{"formula": "brownmillerite dicalcium aluminate", "case": "Al-site C (4-fold site), 1 in 8", "xc": "HSE06 hybrid DFT", "length of lattice vector a [Å]": 14.60, "lattice constant b [Å]": 5.294, "unit-cell edge length c [Å]": 5.234, "mean dopant–neighbour distance over the 4 closest atoms [Å]": 1.743, "change in average atomic volume [%]": -0.390}
{"formula": "Ru3Ni", "sg": "P-6m2", "case": "Ni-site Cu, 1 in 9", "xc": "BEEF-vdW", "remark": "doubtful: it includes the strain energy of another functional's geometry", "substitution energy [eV]": 0.21}
{"formula": "SrPb2TeSe2", "sg": "Imm2", "xc": "mTASK", "remark": "doubtful", "orientationally averaged effective hole mass (harmonic average) [mₑ]": 0.186}
{"formula": "AgHS", "sg": "Ama2", "case": "(110) surface, 8.6 Å film", "xc": "r2SCAN meta-GGA", "geometric slab thickness excluding atomic radii [Å]": 8.416, "minimum interatomic distance [Å]": 1.344}